Q: What does CCSD(T)//PBE0-D3(BJ) give for the gas-phase reaction IrCp(CO)(OH2) → IrCp(CO) + H2O (remark: not checked against measurements; a ground state's spin is unsure)?
A: The bond dissociation enthalpy, ΔH_298 is 85.8 kJ mol⁻¹.

Task: estimate the CCSD(T)//PBE0-D3(BJ) result for the gas-phase reaction ScCl3(C2H4) → ScCl3 + C2H4 (remark: not checked against measurements).
Answer: bond dissociation enthalpy, ΔH_298 84.0 kJ mol⁻¹

Q: What does ωB97M(2)//PBE0-D3(BJ) give for the gas-phase reaction ZrF4(AsH3) → ZrF4 + AsH3 (remark: not checked against measurements)?
A: The bond dissociation enthalpy, ΔH_298 is 29.9 kJ mol⁻¹.

Task: estimate the r²SCAN-D4//PBE0-D3(BJ) result for the gas-phase reaction Sr(Me-amd)2 → Sr(Me-amd) + Me-amd (Me-amd: N,N'-dimethylacetamidinato) (remark: not checked against measurements).
Answer: bond dissociation enthalpy, ΔH_298 371.8 kJ mol⁻¹